At the HSE06 with spin-orbit coupling level, SrLa2Pd3S4 (I-42d) shows a difference between the direct and fundamental band gaps (HSE06+SOC) of 0.03 eV and a HSE06 energy gap without minus with spin-orbit interaction of 0.02 eV.

According to HSE06 with spin-orbit coupling, hexagonal ordered Cd0.75Zn0.25Te (P6_3mc) has a difference between the direct and fundamental band gaps (HSE06+SOC) of 0.00 eV and a HSE06 energy gap without minus with spin-orbit interaction of 0.30 eV.

At the HSE06 with spin-orbit coupling level, orthorhombic ordered In0.3Al0.7Sb (C222) shows a difference between the direct and fundamental band gaps (HSE06+SOC) of 0.07 eV and a HSE06 energy gap without minus with spin-orbit interaction of 0.23 eV.

At the HSE06 with spin-orbit coupling level, hexagonal BiTlS2 (P6_3/mmc) shows a difference between the direct and fundamental band gaps (HSE06+SOC) of 0.00 eV and a HSE06 energy gap without minus with spin-orbit interaction of 0.56 eV.